Simulation summary

an interstitial La atom in normal-density a-SiO₂ generated by bond switching (charge +3, mean over cells' lowest sites) was studied in r2SCAN (remark: the glass is a bond-switching model), where its Bader charge of La equals 2.35 e and its net spin moment equals 0.0 μB.